BaCrO4 (space group I41/a), at 2.5 GPa by mTASK -> hole effective mass (harmonic mean over directions) 2.410 mₑ
Sn2ZrS4Se2 (space group No. 8) by r2SCAN+D3(BJ) -> hole effective mass (harmonic mean over directions) 0.451 mₑ
AlAuO2 (space group No. 33) by r²SCAN -> hole effective mass (harmonic mean over directions) 1.921 mₑ
WSr3O6 (space group No. 12), biaxial ε∥ = -1%, (010) plane by GGA-PBEsol -> hole effective mass (harmonic mean over directions) 2.703 mₑ, E_strain 2.240 meV per atom, direction-averaged in-plane stress σip (positive for tension) -2.301 GPa
Zn2TlKP2 (space group No. 164) by vdW-DF-cx -> hole effective mass (harmonic mean over directions) 0.346 mₑ
C3H6CrN2O6 (space group No. 11), biaxial ε∥ = -2.25%, (001) plane by r2SCAN+rVV10 (remark: doubtful) -> hole effective mass (harmonic mean over directions) 4.535 mₑ
Sc2GeO5 (space group No. 15) by r²SCAN (remark: doubtful) -> hole effective mass (harmonic mean over directions) 2.812 mₑ
Cu2InGaS4 (space group I-42m), at 6 GPa by mBJ -> hole effective mass (harmonic mean over directions) 0.675 mₑ
In3Al2P3As2 (space group R3m), -3.6% biaxial strain in the (0001) plane, other dimensions held by r²SCAN -> hole effective mass (harmonic mean over directions) 0.253 mₑ, E_strain 37.40 meV per atom, direction-averaged in-plane stress σip (positive for tension) -7.284 GPa
C16H6F4N2O2 (space group No. 14), under 6 GPa by r2SCAN+D3(BJ) (remark: doubtful) -> hole effective mass (harmonic mean over directions) 2.494 mₑ
B8 MgTe, under biaxial strain of +4.5% in the (0001) plane, other dimensions fixed by r²SCAN -> hole effective mass (harmonic mean over directions) 0.309 mₑ, E_strain 37.10 meV per atom, direction-averaged in-plane stress σip (positive for tension) 4.574 GPa
C4H20B4Cl2N2O6 (space group No. 2) by HSE06+D3 (remark: doubtful) -> hole effective mass (harmonic mean over directions) 5.747 mₑ